Crystal & Space group & Method & Remark & Result \\
\hline
Ir2AsO5 & Immm & r2SCAN+rVV10 & the magnetic order is undecided & maximum atomic magnetic moment μ_max 0.16 Bohr magnetons; J_s 0.03 T; abs(P(E_F)) 30 % \\
V2Hf6Ge & P6_3/mmc & r2SCAN & - & maximum atomic magnetic moment μ_max 2.25 Bohr magnetons; J_s 0.00 T; abs(P(E_F)) 0.00 %; energy of the lowest non-ferromagnetic order relative to the ferromagnetic state -76 meV per magnetic atom \\
ZnMnCaP2 & P2_1/m & r2SCAN & - & maximum atomic magnetic moment μ_max 3.84 Bohr magnetons; J_s 0.00 T; energy of the lowest non-ferromagnetic order relative to the ferromagnetic state -307 meV per magnetic atom \\
La4O5 & P-3m1 & r2SCAN & - & maximum atomic magnetic moment μ_max 0.43 Bohr magnetons; J_s 0.00 T; abs(P(E_F)) 0.00 %; energy of the lowest non-ferromagnetic order relative to the ferromagnetic state -21 meV per magnetic atom \\
Ir2ScAgO6 & C2/m & r2SCAN & the magnetic order is undecided & maximum atomic magnetic moment μ_max 0.46 Bohr magnetons; J_s 0.16 T; abs(P(E_F)) 100 %; energy of the lowest non-ferromagnetic order relative to the ferromagnetic state 3 meV per magnetic atom \\
AlFe2Sb & R-3m & r2SCAN+rVV10 & the magnetic order is undecided & maximum atomic magnetic moment μ_max 2.62 Bohr magnetons; J_s 0.83 T; abs(P(E_F)) 19 %; energy of the lowest non-ferromagnetic order relative to the ferromagnetic state 0.0 meV per magnetic atom \\
FeCuRb2Cl6 & Fm-3m & HSE06+D3 & - & maximum atomic magnetic moment μ_max 4.03 Bohr magnetons; J_s 0.00 T; energy of the lowest non-ferromagnetic order relative to the ferromagnetic state -44 meV per magnetic atom \\
ScB & R-3m & r2SCAN & the magnetic order is undecided & maximum atomic magnetic moment μ_max 0.45 Bohr magnetons; J_s 0.00 T; abs(P(E_F)) 0.00 %; energy of the lowest non-ferromagnetic order relative to the ferromagnetic state -1 meV per magnetic atom \\